1. Ca2ZnO3 (100) surface (space group No. 36): DFT-r2SCAN γ_surf 0.89 J m⁻²
2. BiSbTe3 (space group R3m): r2SCAN+D4 net magnetization 0.00 μ_B/atom
3. Li2O (space group Fm-3m), (111) surface: DFT-r2SCAN E_ads(NH3) on a metal or metalloid ion -0.26 eV
4. MgRh2Sb (space group Fm-3m), (110) surface: DFT-r2SCAN γ_surf 0.78 J m⁻²
5. CrFe15P64 (space group C2): DFT-r2SCAN density 4.20 g/cm3, energy above the lowest-energy combination of other phases 35 meV per atom, atomization energy per atom 3.94 eV atom⁻¹
6. Ti3Ge (310) surface (space group No. 82): DFT (LDA) γ_surf 2.18 J m⁻²
7. Cu2GeTe2Se (space group No. 44): RPBE (remark: +3.50 eV on another face) RPBE adsorption energy of OOH 4.35 eV
8. GaAl2N3 (space group No. 8): derived from HSE06, and from the study of self-trapping (r2SCAN, with the carrier's self-interaction removed), with any spin-orbit correction calculated bandgap with any SOC correction, minus the depth of the hole polaron level 4.03 eV
9. Ba2GdMoO6 (space group No. 12): r2SCAN+U calculated Eg^dir 0.91 eV
10. Pb2Mg(BO3)2 (space group No. 12): DFT-r2SCAN incompressibility 82 GPa
11. Ir16ZnSi15 (space group No. 8): DFT-r2SCAN shear modulus 100 GPa, E-modulus 262 GPa
12. 1T-NiTe2 (space group No. 164): r2SCAN+D4 net magnetization 0.00 μ_B/atom